With DFT-PBEsol, we obtain for Ca4MgTeS4 [Immm, orthorhombic] (remark: doubtful: the cell and its end members may not have kept one structure) an excess enthalpy over a mechanical mixture of Immm Ca4MgS5 and Immm Ca4MgTe5 of 43.36 meV/atom.
With DFT-HSE06, we obtain for SrCa3Au2P2 [Cm, monoclinic] a calculated Eg of 1.0 eV.
With DFT-PBEsol, we obtain for Hf4Mn2Fe3Co3 [P-1, triclinic] a volume per atom of 13 Å3/atom.
With OFR2, we obtain for Ti4MoAl3 [Cm, monoclinic] a density of electronic states g(E) within roughly 0.4 eV on either side of the Fermi level of 0.826 states/eV per atom.
Calculations on ZrSn3S8 [P-3m1, trigonal] with DFT (LDA) yield a calculated max. energy gap near EF of 0.914 eV and a calculated HOMO-LUMO gap of 0.914 eV.
Calculations on a neutral P vacancy (site 5 of 6) in In3GaAl2P6 [Cm] (36-atom cell, from the pure elements) with DFT (LDA) (remark: doubtful: it includes the strain energy of another functional's geometry) yield a ΔEf of 2.8 eV.
With N12-SX, we obtain for Tl2TiO3(100) [Pnma, orthorhombic] (6.3 Å film) (remark: doubtful: the cells may differ in a second way, such as a distortion that only some of them made, so their differences needn't come from the stated change) a calculated Eg of 3.6 eV.
Calculations on ScZnSn(100) [Pnma, orthorhombic] (13.3 Å film) with r2SCAN+D3(BJ)-ATM yield a density of electronic states g(E) within roughly 0.2 eV on either side of the Fermi level of 0.506 states/eV per atom.
Calculations on Pd3Te4 [C2/m] with HSE06+D3(BJ) yield a density of electronic states g(E) within roughly 0.4 eV on either side of the Fermi level of 0.345 states/eV per atom.
Calculations on Pd3Te2(010) [Ibam, orthorhombic] (5.5 Å film) with HSE12 yield a workfunction of 4.8 eV.
With MACE-MPA-0 (machine-learned potential), we obtain for Pb4CdTe3S2 [Imm2, orthorhombic] a maximum phonon frequency at Γ (simulation cell) of 204.0 cm^-1.
With DFT-HSE06, we obtain for zirconium incorporated on the hafnium sublattice (ZrHf) in YHfGe [P4/nmm, tetragonal] (1 in 8) a substitution energy of -0.2 eV.
Calculations on tin incorporated on the hafnium sublattice (SnHf) in B1 hafnium carbide (1 in 16) with DFT-r2SCAN yield a density of electronic states g(E) within roughly 0.4 eV on either side of the Fermi level of 0.128 states/eV per atom.
Calculations on the neutral lithium interstitial (Li_i) in Cd2Hg3ZnSe6 [P3m1, trigonal] (36-atom cell) with DFT-r2SCAN yield a maximum host-atom displacement Δr_max of 0.465 angstrom.
Calculations on KRhF6(11-20) [R-3m, rhombohedral] (7.5 Å film) with DFT-PBEsol yield a workfunction of 7.9 eV.
With HISS, we obtain for bismuth incorporated on the manganese sublattice (BiMn) in InMnF3 [P-1, triclinic] (1 in 6) (remark: not the ground state) a calculated max. energy gap near EF of 0.537 eV and a largest local spin magnetic moment μ_spin of 4.440 μ_B.
With DFT-HSE06, we obtain for SrTiF6 [Fm-3m] a unit-cell parameter a of 8.575 angstrom, a density of 2.628 g/cc, an average distance from each atom to its closest neighbor of 1.935 angstrom and a closest atom–atom distance of 1.866 angstrom.
With DFT-HSE06, we obtain for Zn4STe3(100) [I-42m, tetragonal] (14.7 Å film) an average distance from each atom to its closest neighbor of 2.445 angstrom, a slab thickness between the outermost nuclei of 12.46 angstrom and a closest atom–atom distance of 2.223 angstrom.
Calculations on bismuth incorporated on the tellurium sublattice (BiTe) (site 4 of 4) in HgZn3Te4 [R3m, rhombohedral] (1 in 16) with DFT-PBEsol yield a substitution energy of 1.7 eV.
With DFT-PBEsol, we obtain for a neutral nickel vacancy (VNi) in PtNi4 [I4/m, tetragonal] (30-atom cell, Ni-rich) a ΔEf of 1.5 eV.
Calculations on a 2D sheet of ZrSe2Br2 [P-1, triclinic] (1 layer) with HSE06+D3 yield a calculated Eg of 2.3 eV.
Calculations on a neutral nitrogen vacancy (VN) (site 3 of 8) in GaAl4B3N8 [Cm, monoclinic] (32-atom cell) with r2SCAN+D4 yield a total spin moment ms of the cell of 1 μ_B and a largest local spin magnetic moment μ_spin of 0.057 μ_B.
Calculations on Cs2TlMnCl6(110) [Fm-3m, cubic] (7.5 Å film) with DFT-HSE06 yield an ionization potential of 6.9 eV.
With SevenNet-l3i5 (machine-learned potential), we obtain for BaLaSr2Zn [Cmcm, orthorhombic] a volume per atom of 43 Å3/atom.
With mBEEF, we obtain for ZrNbSb [Pnma, orthorhombic] (remark: doubtful: it includes the strain energy of another functional's geometry) a formation enthalpy of -0.6 eV per atom.
With MS0, we obtain for Al2S2Te [I41md] a calculated Eg of 3.3 eV.
Calculations on Li5NBr2(010) [Immm, orthorhombic] (12.0 Å film) with HISS yield a calculated Eg of 2.5 eV.
With DFT-r2SCAN, we obtain for zinc incorporated on the nickel sublattice (ZnNi) in La6NiSn2 [Fm-3m, cubic] (1 in 4) a unit-cell parameter a of 10.41 angstrom, an average distance from the dopant site to its 6 nearest neighbors of 2.786 angstrom and a relative change in volume per atom of 0.899 %.
With DFT-r2SCAN, we obtain for Hf3Zr3CoIn2 [P-62m] a formation enthalpy of -0.2 eV per atom.
Calculations on a (010)-oriented film of MgHgS2 (about 9 Å thick (on the ordered crystal's own axes)) with DFT-PBEsol yield an ionization potential of 5.8 eV.
With MACE-MPA-0 (machine-learned potential), we obtain for Ba2Ca2Sn2As3P [Cm, monoclinic] a polycrystalline transverse sound velocity of 1.906 km s⁻¹ and a θD from elastic constants of 202.9 K.
Calculations on neutral antisite zinc on the magnesium sublattice (ZnMg) in Ca2Mg3Zn [R-3m, rhombohedral] (24-atom cell, from the pure elements) with DFT-HSE06 (remark: doubtful: it includes the strain energy of another functional's geometry) yield a ΔEf of -0.2 eV.